Simulation summary

A surface Ir atom (bonded to 9 Ir, and to Cl and Ta of the adsorbate; 0.1 Å above the adsorbate-free surface's top heavy atom; one of 2 alike) beside intact adsorbed TaCl5 on clean Ir(111) (areal coverage of 0.98 per square nanometer) was studied in PBEsol ΔSCF on r2SCAN+rVV10 geometries (remark: its lab check passed, but had no case like this), where its core-level Ir 4f7/2 binding energy (from the Fermi level, calibrated to one measured line) equals 60.56 eV and its core-level Ir 4f7/2 binding-energy shift (relative to the substrate's own line) equals -0.24 eV.